Simulation summary

We ran DFT (PBE) on Ga<sub>2</sub>MgS<sub>2</sub>Se<sub>2</sub> [C2] (+2.25% biaxial strain in the (001) plane, other dimensions held) and found that its ΔE vs. the undeformed cell is 6.818 meV per atom and its ⟨σ<sub>∥</sub>⟩ (tension positive) is 1.829 GPa. When Co<sub>2</sub>FeMnNi<sub>4</sub> [Pmm2] (+2.4% uniaxial strain along [001]) is calculated with MEAM (force field), the ΔE vs. the undeformed cell is 3.245 meV per atom and the σ<sub>uniaxial</sub> (tensile > 0) is 3.893 GPa. When SnO2 [C2] (-1% biaxial strain in the (001) plane) is calculated with PET-OMAD-S (machine-learned potential), the ΔE vs. the undeformed cell is 0.506 meV per atom and the ⟨σ<sub>∥</sub>⟩ (tension positive) is -0.290 GPa. We ran DFT-LDA on Cl<sub>4</sub>MgZn [C2/m] (-0.8% biaxial strain in the (100) plane) (remark: doubtful: it includes the strain energy of another functional's geometry) and found that its ΔE vs. the undeformed cell is -3.021 meV per atom. We ran DFT (PBE) on AlCNbTi [P-3m1] (+2.4% uniaxial strain along [1-100], other dimensions held) and found that its ΔE vs. the undeformed cell is 7.534 meV per atom and its σ<sub>uniaxial</sub> (tensile > 0) is 6.989 GPa. We ran DFT (PBEsol) on Mg3Al2N4 [C2/c] (-0.75% biaxial strain in the (010) plane) and found that its ΔE vs. the undeformed cell is 0.604 meV per atom and its ⟨σ<sub>∥</sub>⟩ (tension positive) is -1.128 GPa. We ran PBE+D3(BJ) on MoS<sub>8</sub>W<sub>3</sub> [P-6m2] (-4.5% biaxial strain in the (0001) plane) and found that its ΔE vs. the undeformed cell is 72.94 meV per atom and its ⟨σ<sub>∥</sub>⟩ (tension positive) is -16.00 GPa. When Cu2ScAlO4 [P-6m2] (+1.5% biaxial strain in the (11-20) plane) is calculated with rigid-ion Morse (force field), the ΔE vs. the undeformed cell is 6.315 meV per atom and the ⟨σ<sub>∥</sub>⟩ (tension positive) is 6.242 GPa. We ran DFT (r2SCAN) on BaSrTi2O6 [P4/mmm] (-1.5% biaxial strain in the (110) plane, other dimensions held) and found that its ΔE vs. the undeformed cell is 8.671 meV per atom and its ⟨σ<sub>∥</sub>⟩ (tension positive) is -7.287 GPa. When Co<sub>7</sub>Rh<sub>3</sub> [P3m1] (+2% biaxial strain in the (0001) plane, other dimensions held) is calculated with PET-OMat-S (machine-learned potential), the ΔE vs. the undeformed cell is 11.92 meV per atom and the ⟨σ<sub>∥</sub>⟩ (tension positive) is 7.861 GPa. We ran GFN1-xTB (tight binding) on a 2D sheet of SSeTi (-1.2% uniaxial strain in its plane, at right angles to a shortest lattice vector) and found that its ΔE vs. the undeformed cell is 0.782 meV per atom and its uniaxial stress as force per unit width (positive for tension) is -0.476 N/m. When AlGa<sub>4</sub>InP<sub>6</sub> [R3] (-1% biaxial strain in the (0001) plane) is calculated with DFT (PBEsol), the ΔE vs. the undeformed cell is 2.519 meV per atom and the ⟨σ<sub>∥</sub>⟩ (tension positive) is -1.935 GPa. When AlAs<sub>3</sub>Ga<sub>3</sub>Sb [P3m1] (+2.4% biaxial strain in the (10-10) plane) is calculated with PET-OMat-S (machine-learned potential), the ΔE vs. the undeformed cell is 10.29 meV per atom and the ⟨σ<sub>∥</sub>⟩ (tension positive) is 2.614 GPa. We ran DFT (PBE) on GeO<sub>8</sub>SiZr<sub>2</sub> [I-4] (+1.5% biaxial strain in the (110) plane) and found that its ΔE vs. the undeformed cell is 4.611 meV per atom and its ⟨σ<sub>∥</sub>⟩ (tension positive) is 4.980 GPa. When MoSeTe [P3m1] (+1.5% biaxial strain in the (0001) plane, other dimensions held) is calculated with PET-OMat-S+D3(BJ) (machine-learned potential), the ΔE vs. the undeformed cell is 5.588 meV per atom and the ⟨σ<sub>∥</sub>⟩ (tension positive) is 2.637 GPa. When BiNaS<sub>2</sub> [R-3m] (+2% uniaxial strain along [11-20]) is calculated with DFT (PBE), the ΔE vs. the undeformed cell is 2.120 meV per atom and the σ<sub>uniaxial</sub> (tensile > 0) is 1.383 GPa.